Calculated properties

Bi2SiWO8 (Pm) was studied in DFT (LDA), where its electron effective mass equals 1.11 m_e.
CdZn2Ga2O6 (R3m) was studied in DFT-r2SCAN, where its electron effective mass equals 0.21 m_e.
Within DFT-PBEsol, SnWO5 (Cc) (-2% uniaxial strain along [010]) (remark: doubtful) is found to have an electron effective mass of 1.40 m_e.
Within DFT-PBEsol, KLaZr2O6 (P4/mmm) is found to have an electron effective mass of 0.56 m_e.
Within DFT-PBE, KBiHf2O6 (P4/mmm) is found to have an electron effective mass of 0.46 m_e.
ScBi2SbSe6 (R3m) was studied in DFT (LDA), where its electron effective mass equals 0.25 m_e.
AuAlAsCl (R3m) was studied in SCAN, where its electron effective mass equals 0.26 m_e.
spinel Ge3N4 was studied in PBEsol+D3, where its electron effective mass equals 0.39 m_e.
Within DFT-PBE, BaCaTi2O6 (I4mm) (on the lattice of BaSrTi2O6) is found to have an electron effective mass of 0.70 m_e.
Within DFT (LDA), Mg4CdHgO6 (P2/m) is found to have an electron effective mass of 0.27 m_e.
Ga2AlAs3 (Imm2) was studied in LDA (VWN), where its electron effective mass equals 0.03 m_e.
ordered AlSb0.75As0.25 (P-43m) was studied in DFT-PBE, where its electron effective mass equals 0.17 m_e.
CsLi3S2 (P-3m1) (-2% biaxial strain in the (0001) plane) was studied in DFT-PBE, where its electron effective mass equals 0.44 m_e.
Within DFT-r2SCAN, ordered Y3Ta0.5Nb0.5O7 (C2/m) (+0.75% biaxial strain parallel to (010)) (remark: doubtful) is found to have an electron effective mass of 2.62 m_e.
Within LAK, AuSbSSe (R3m) is found to have an electron effective mass of 0.25 m_e.
Within DFT-PBE, LuZn3PAs2 (P-6m2) is found to have an electron effective mass of 0.11 m_e.